Simulation summary

We ran DFT (r2SCAN) on Sc6N in P-31m and found that its cell volume per atom is 21.6 Å^3/atom.
When Ga5SeS4 in Immm is calculated with DFT-PBEsol, the bulk modulus K is 75 GPa.
When In3Pt2Ga4 in C2/m (at the lattice parameters of Mg3Pt2Ga4) is calculated with DFT-PBEsol, the D(E) averaged from about 0.2 eV below to about 0.2 eV above E_F is 0.421 states/eV per atom.
When TaVSi2As2 in P4mm ((110)-plane biaxial strain: +1.2%) is calculated with DFT (LDA), the D(E) averaged from about 0.2 eV below to about 0.2 eV above E_F is 0.252 states/eV per atom, the strain energy per atom is 5.410 meV atom⁻¹ and the mean in-plane normal stress in the tension-positive convention is 4.841 GPa.
We ran vdW-DF2 on Nb2AuC in P63/mmc (+3% biaxial strain in (11-20), no Poisson relaxation) and found that its D(E) averaged from about 0.2 eV below to about 0.2 eV above E_F is 0.590 states/eV per atom.
We ran revPBE0 on Hg4SSe2Te in I-42m (remark: doubtful: it includes the strain energy of another functional's geometry) and found that its energy per atom referenced to the P-4m2 atomic arrangement is 2.037 meV atom⁻¹.
We ran LDA+U on VSe in Cmcm (under uniaxial strain of -1.5% in the [010] direction) and found that its total magnetic moment per atom is 0.00 μ_B/atom.
When HfTiZr4Si4 in P4/m ((001)-plane biaxial strain: +2%) is calculated with HSE03, the theoretical E_gap is 0.00 eV.
We ran DD-r²SCANH on C2H6Hg in P21/c and found that its theoretical lowest direct bandgap is 6.583 eV.
We ran DFT (LDA) on InAl3BAs5 in R3m and found that its cell volume per atom is 21.6 Å^3/atom.
We ran DFT-PBEsol on NbIrCuAl in P-43m and found that its theoretical E_gap is 0.00 eV.
When ZnPb3O4 in Amm2 is calculated with DD-r²SCANH, the theoretical E_gap is 1.56 eV.